r²SCAN run on amorphous 1:3:2 indium-gallium-zinc oxide, O atom (bonded to 1 In, 1 Ga and 1 Zn; 3.80 Å from the defect) at an O vacancy holding one H (charge +1; as H on metal; the missing O was bonded to 2 Ga and 1 Zn; nearest metals Ga at 1.7 Å, Zn at 1.9 Å, Ga at 2.1 Å, Ga at 2.9 Å and In at 3.5 Å) (remark: such values missed their lab check; a learned potential made the glass) finished: ¹⁷O QCC (C_Q) = 4.35 MHz, quadrupolar asymmetry parameter η_Q = 0.73
PBEsol run on bcc tungsten, migration of the Ge_W–V_W pair, path: the lowest for long-range travel (remark: this method missed its lab check) finished: lowest principal value of the elastic dipole difference, saddle point minus orientation-averaged ground state (positive = expansive) = -5.7 eV, ΔP_2 (ΔP_1 ≤ ΔP_2 ≤ ΔP_3), principal values of the saddle-point elastic dipole minus the orientation-averaged ground-state dipole, positive = expansive = 3.1 eV, max. principal value of the migration dipole tensor, transition state minus orientational average of the ground state (> 0 for expansion) = 3.3 eV
transition-state theory on ωB97M-V//r2SCAN+rVV10 run on amorphous Si3N4 with surface densities of 4.3 NH2 and 4.3 NH per nm², (2,4-dimethylpentadienyl)(ethylcyclopentadienyl)ruthenium adsorbed, 1.16 nm² cell (remark: not checked against measurements; one patch of a glass that a learned potential made; the slab has a lower form) finished: Arrhenius activation energy E_a,des for desorption of the intact molecule, T = 250 °C = 0.98 eV, lg(k_des/s⁻¹), molecular desorption, T = 150 °C = 6.4, lg(k_des/s⁻¹), molecular desorption, T = 250 °C = 8.6, lg(k_des/s⁻¹), molecular desorption, T = 350 °C = 10.1, lg(k_des/s⁻¹), molecular desorption, T = 450 °C = 11.2
r²SCAN run on amorphous InGaZnO4, O atom (bonded to 2 In and 2 Ga; 3.70 Å from the defect) at an O vacancy holding one H (charge +1; as H on metal; the missing O was bonded to 1 In, 2 Ga and 1 Zn; nearest metals Zn at 2.0 Å, Ga at 2.2 Å, In at 2.3 Å, Zn at 3.3 Å and Ga at 3.4 Å) (remark: not checked against measurements; a learned potential made the glass; includes a lasting rearrangement of the glass; without the cell's charged background, about 0.2 eV higher per unit of positive charge; with the core hole its sign may differ) finished: initial-state O 1s binding energy relative to the average for oxygen in the defect-free film = 0.17 eV, initial-state ΔBE(O 1s) vs. the same atom without the defect = -0.16 eV